Computed values

triclinic MnVSn2Se8 (P-1) by LDA+SOC (remark: not the ground state) -> electronic density of states near the Fermi level (within about 0.4 eV) 0.602 states/eV per atom, largest on-site spin moment 2.868 μB, maximum on-site orbital magnetic moment (absolute value) 0.041 μB
Ti7Nb3, film, in (100) orientation,, about 13 Å thick (on the ordered crystal's own axes), with Zr for the outermost Ti by HISS -> electronic density of states near the Fermi level (within about 0.2 eV) 0.935 states/eV per atom
MnNi2 (I41/amd) by DFT (r2SCAN) -> net magnetic moment μ 1.60 μ_B/atom
Ga2BAs2Sb (Cm), Zn substituting for B, 1 in 5 by hybrid DFT (HSE06) -> computed largest E_g near the Fermi energy 1.306 eV, computed HOMO-LUMO gap 0.000 eV